polar orthorhombic (Pca21) ZrO₂ with Mg on 3.12% of the cation sites and compensating vacancies on 1.56% of the O sites, Zr₃₁MgO₆₃ SQS (one configuration), (001) film strained biaxially by 0%, collective polarization reversal, anions crossing the cation planes, Pbcm-mediated by r²SCAN+rVV10 (remark: not checked against measurements) → barrier height for polarization switching 127.2 meV per formula unit, total energy change on polarization reversal with the dopant configuration frozen 0.0 meV per formula unit, ferroelectric polarization Ps along c, half of the total reversal 2P_s 65.6 μC/cm2
Pt₂Te₃ (R3̄m), relaxed using the r2SCAN functional by LAK + Boltzmann transport with a constant mean free path (remark: the same calculation in r2SCAN missed its lab check; without dispersion, so weakly bound layers or chains may lie too far apart; so anisotropic that a polycrystal's value can lie far from the mean) → weak-field ordinary Hall coefficient at 295 K with the magnetic field along the a axis 7.59 ×10⁻¹⁰ m³/C, ordinary weak-field Hall coefficient at 295 K with the field along the c axis (negative for electron-like carriers) 7.65 ×10⁻¹⁰ m³/C, directionally averaged low-field Hall coefficient R0 at T = 295 K 7.61 ×10⁻¹⁰ m³/C
the gas-phase dissociation YCl3(NHMe2) → YCl2(NHMe2) + Cl by PBE0-D3(BJ)//ωB97X-D3(BJ) (remark: not checked against measurements) → dissociation energy at 0 K 5.65 eV
the aqueous cleavage of the In-As bond of InCl2(H2O)-AsH2 (a cluster model of InAs) by H3PO4, 3 further explicit waters, etchant at 1 mol/L, a path on which the metal first binds the new group by LC-ωPBE-D3(BJ)/SMD//B3LYP-D4 (remark: this method missed its lab check; includes the metal's uptake of water; the metal may hold too few waters) → G(reactant complex) − G(separated reactants) at 25 °C 12.9 kJ/mol, Gibbs energy of activation Δ‡G for TS1 measured from the isolated reactants (formation of the In-O bond, 25 °C) 26.5 kJ/mol, relative free energy ΔG of IM1 at 25 °C (bond still intact, new ligand other than water at the metal centre, separated reactants taken as zero) -5.7 kJ/mol, G_rel of the 2nd TS (H transfer, 25 °C, reference: reactants at infinite separation) 41.1 kJ/mol, Gibbs energy of the 2nd intermediate with respect to the infinitely separated reactants at 25 °C (bond retained, new group other than water coordinated to the metal) -12.0 kJ/mol, Gibbs free energy of TS3 (In-As bond cleavage) relative to the separated reactants at 25 °C 16.1 kJ/mol